First-principles data

Calculations on FeCoPt2 [Pmmm, No. 47] with WC yield a DOS within ~0.2 eV of E_F of 1.015 states/eV per atom, an avg. Fermi velocity v_F of 3.082 10⁵ m/s, a spin polarization near the Fermi level of -59.54 % and a highest spin moment of any atom of 2.871 μB.
Calculations on ZrW2HfC4 [C2/m, No. 12] with vdW-DF2 yield an atomic volume of 12.1 Å3/atom.
Calculations on LiLa2NbO6 [P21/c, No. 14] (uniaxial [001] strain of +1%) with DFT-PBEsol (remark: doubtful: two programs disagree under PBEsol) yield a harmonic average of the effective mass of holes over crystal directions of 1.591 m_e.
Calculations on Ca4BiSe2Cl [I4/mmm] with DFT-PBEsol yield a lowest optical phonon frequency at Γ (imaginary shown as negative) of 57.06 cm^-1.
Calculations on Sb4MnSe8 [R-3m, No. 166] (+2.4% biaxial strain parallel to (0001), zero out-of-plane strain) with MS0 yield a DOS within ~0.4 eV of E_F of 0.403 states/eV per atom, a spin polarization near the Fermi level of 12.63 % and a highest spin moment of any atom of 4.164 μB.
Calculations on SrZnF4 [Cmcm, No. 63] with GLLB-SC yield a calculated min. direct gap of 7.968 eV.
Calculations on NiPdCu4Zn6 [I4/mmm, No. 139] with DFT-HSE06 yield an atomic volume of 13.1 Å3/atom.
Calculations on Zr3IrCo2 [P-3m1] with OFR2 (remark: not the ground state; doubtful) yield a net spin moment of 0.46 μ_B/atom.
Calculations on Mo8Cr [I4/mmm, No. 139] (biaxially strained by +2% in the (001) plane) with PET-OMAD-S (machine-learned potential) yield an E_strained − E_unstrained of 16.25 meV atom⁻¹ and a mean in-plane stress σ_∥ (positive = tensile) of 8.588 GPa.
Calculations on NaRhS2 [R3m] with BEEF-vdW yield a lowest optical phonon frequency at Γ (imaginary shown as negative) of 161.1 cm^-1.
With DFT (LDA), we obtain for Zn2GaAl [C2/m] (remark: doubtful: the k-mesh, or the interpolation on it, may be too coarse) a DOS within ~0.2 eV of E_F of 0.294 states/eV per atom and an avg. Fermi velocity v_F of 13.59 10⁵ m/s.
Calculations on TaCr2AlC2 [P63/mmc] with PET-OMat-S (machine-learned potential) yield a polycrystalline shear modulus in the Voigt-Reuss-Hill approximation of 101.6 GPa, an aggregate Young's modulus Y (VRH) of 251.8 GPa, a C11 of 308.2 GPa, a C12 of 80.01 GPa, a C13 of 107.1 GPa and a C33 of 244.0 GPa.